## zinc-blende HfC, +3% uniaxial strain along [001]
DFT-PBE results
remark: doubtful: the gap is so narrow that the bands may be inverted
mh* (harmonic average over directions): 0.806 m_0

## ZnAl2O4 spinel (space group Fd-3m), -1.2% biaxial strain in the (001) plane
rSCAN results
remark: doubtful
mh* (harmonic average over directions): 0.949 m_0

## Ba2NiB6O12 (space group R-3)
rev-vdW-DF2 results
remark: doubtful
mh* (harmonic average over directions): 6.293 m_0

## 6H-SiC, +0.5% biaxial strain in the (0001) plane
GFN1-xTB (tight binding) results
mh* (harmonic average over directions): 0.886 m_0
energy relative to the unstrained structure: 0.858 meV/atom
avg. in-plane stress (+ = tension): 2.418 GPa
measured: unstrained SiC (6H, P63mc): hole mass = 1 m_e (single overall value)

## LaScO3 (space group P3m1)
mBJ results
mh* (harmonic average over directions): 2.362 m_0

## LiHTaNbO6 (space group No. 146)
PW91 results
mh* (harmonic average over directions): 1.726 m_0

## AlInO3 (space group No. 194)
PBE+D3 results
mh* (harmonic average over directions): 1.450 m_0

## BaBrI, sheet
DFT (r2SCAN) results
remark: doubtful
mh* (harmonic average over directions): 1.439 m_0

## Zr2La2O7 (space group No. 227)
DFT-PBE results
remark: doubtful
mh* (harmonic average over directions): 0.817 m_0

## BiNaCs2F6 (space group No. 225)
DFT (r2SCAN) results
mh* (harmonic average over directions): 5.737 m_0

## wurtzite AlN (space group P63mc), +1% uniaxial strain along [0001], other dimensions held
DFT-PBE results
mh* (harmonic average over directions): 0.663 m_0

## cristobalite-type BPO4 (space group No. 82), +0.5% uniaxial strain along [100]
DFT-PBE results
remark: doubtful
mh* (harmonic average over directions): 3.841 m_0

## GaTe, sheet
SCAN results
mh* (harmonic average over directions): 1.869 m_0

## Al4P3As (space group No. 115), +1.5% biaxial strain in the (001) plane
DFT-PBE results
mh* (harmonic average over directions): 0.324 m_0
energy relative to the unstrained structure: 3.517 meV/atom
avg. in-plane stress (+ = tension): 1.754 GPa

## CdPbSe2 (space group No. 8), on the lattice of PbCdS2
DFT-PBEsol results
mh* (harmonic average over directions): 0.639 m_0

## Sn2ScAuO6 (space group No. 25)
GLLB-SC results
remark: doubtful
mh* (harmonic average over directions): 2.325 m_0

## Al3Sb2As (space group No. 156)
r²SCAN+D3(BJ) results
mh* (harmonic average over directions): 0.226 m_0

## Na3Li3Cl4I2 (space group P2/m), +3% biaxial strain in the (100) plane
DFT-PBEsol results
mh* (harmonic average over directions): 0.602 m_0
energy relative to the unstrained structure: 4.748 meV/atom
avg. in-plane stress (+ = tension): 1.240 GPa

## SnHfSSe3 (space group No. 156), +2% biaxial strain in the (0001) plane, other dimensions held
PBE+D3(BJ) results
mh* (harmonic average over directions): 0.525 m_0
energy relative to the unstrained structure: 8.337 meV/atom
avg. in-plane stress (+ = tension): 2.688 GPa

## Al3Ga2ScN6 (space group No. 156)
DFT-PBE results
mh* (harmonic average over directions): 0.724 m_0
Hill-averaged shear modulus GH: 87.78 GPa
VRH Young's modulus: 225.4 GPa
elastic stiffness constant C11: 315.5 GPa
elastic stiffness constant C12: 112.0 GPa

## LaSb5O12 (space group No. 166)
revPBE results
remark: doubtful
mh* (harmonic average over directions): 2.669 m_0

## TiHfSr2O6 (space group No. 87), -1.5% biaxial strain in the (001) plane, other dimensions held
DFT-PBEsol results
remark: doubtful
mh* (harmonic average over directions): 1.910 m_0

## Bi2FeAlO6 (space group R-3), -1% biaxial strain in the (0001) plane
LDA+U results
mh* (harmonic average over directions): 1.221 m_0
maximum local spin moment: 4.188 Bohr magnetons
energy relative to the unstrained structure: 2.633 meV/atom
avg. in-plane stress (+ = tension): -3.917 GPa

## B2PN (space group No. 115)
GFN1-xTB (tight binding) results
mh* (harmonic average over directions): 0.403 m_0